Computed values

Within GGA-PBE, Cu₅YBa₂S₆ [C2/m] is found to have a lattice parameter a of 13.87 Å, a b-axis length of 4.050 Å, a c-axis lattice parameter of 10.26 Å, a ρ_calc of 5.037 g cm⁻³, a mean nearest-neighbor separation of 2.450 Å and a β (conventional cell) of 91.91 deg.

GaIn₃TeSe₃ [Pm] (biaxially strained by -0.75% in the (001) plane) was studied in r²SCAN+D3(BJ), where its lattice parameter a equals 6.916 Å, its b-axis length equals 4.000 Å, its c-axis lattice parameter equals 8.844 Å, its ρ_calc equals 5.486 g cm⁻³, its mean nearest-neighbor separation equals 2.593 Å and its distance from gallium to the closest atom in its first coordination shell equals 2.476 Å.